First-principles data

We ran MS-PBEl on Sr6Pt2Au in P-31m (-2.4% biaxial strain in the (0001) plane) and found that its calculated E_gap is 0.00 eV. We ran HISS on TiNbBi in P4/nmm and found that its calculated E_gap is 0.00 eV.